Compound & System & Theory & Remark & E$_{seg}$^FS (substitutional site in bulk Mo → most stable site on either fracture surface, negative = bound) [eV] \\
\hline
Si-doped Σ19 (116)[1$\bar{1}$0] symmetric tilt grain boundary in bcc Mo & 0.61 nm² per solute atom & r2SCAN & not checked against measurements & -1.74 \\